Computed values

* YTiAl4 (space group F-43m): HSE06 lowest ω$_{opt}$(Γ) (< 0 if imaginary) 156.1 cm^-1